{"formula": "NbMnFeAl", "sg": "F-43m, no. 216", "xc": "optB86b-vdW", "N(E) within ~0.4 eV of E_F [states/eV per atom]": 0.936, "spin polarization near the Fermi level [%]": -52.52, "maximum spin magnetic moment on a single atom [μB]": 0.667}
{"formula": "Al2V2O7", "sg": "C2/c, no. 15", "xc": "GGA-PBEsol", "remark": "without LO-TO splitting", "highest optical phonon frequency at Γ [cm⁻¹]": 906}
{"formula": "Sc2TiRh5B2", "sg": "P4/mbm", "case": "Se substituting for B, 1 in 8", "xc": "HSE", "remark": "doubtful: it includes the strain energy of another functional's geometry", "ΔE_sub [eV]": 1.8}
{"formula": "(101)-oriented HfTi2Al4 surface", "sg": "I4/mmm, no. 139", "case": "16.6 Å thick film", "xc": "r²SCAN", "mean nearest-neighbour (NN) spacing [Å]": 2.651, "height difference between the highest and lowest nuclei in the film [Å]": 14.91, "shortest interatomic distance [Å]": 2.590}
{"formula": "Mo5S7SeTe2", "sg": "Cm, no. 8", "case": "nanosheet, 1 layer thick", "xc": "HSE06+D3(BJ)", "remark": "doubtful: it includes the strain energy of another functional's geometry", "formation enthalpy [eV/atom]": -0.7}
{"formula": "(100)-oriented VCoNi2Si5 surface", "sg": "Imm2, no. 44", "case": "7.6 Å thick film", "xc": "GGA-PBEsol", "theoretical energy band gap [eV]": 0.0}
{"formula": "Ag14GaSn", "sg": "Amm2, no. 38", "case": "Vac_{Ag} (q = 0) defect (site 5 of 7), 32 atoms per supercell, pure elements as reference", "xc": "r²SCAN", "E_form [eV]": 0.9}
{"formula": "LaYAgAl", "sg": "P4mm, no. 99", "case": "Pb_{Al} defect, substituted fraction x = 1/8", "xc": "GGA-PBEsol", "ΔE_sub [eV]": -0.3}
{"formula": "BaNi3Zn2", "sg": "P6/mmm, no. 191", "case": "Ga_{Zn} defect, 8.33% Ga doping", "xc": "r²SCAN", "N(E) within ~0.4 eV of E_F [states/eV per atom]": 0.472}
{"formula": "(110)-oriented ZrCd surface", "sg": "P4/nmm, no. 129", "case": "4.3 Å thick film", "xc": "v2-sregTM", "N(E) within ~0.2 eV of E_F [states/eV per atom]": 1.132}
{"formula": "(001)-oriented BaPdIn surface", "sg": "C2/m, no. 12", "case": "22.8 Å thick film", "xc": "vdW-DF2", "work function [eV]": 2.8}
{"formula": "CeLuGa2O6", "sg": "R32, no. 155", "xc": "r²SCAN", "remark": "doubtful: it includes the strain energy of another functional's geometry", "formation enthalpy [eV/atom]": -2.9}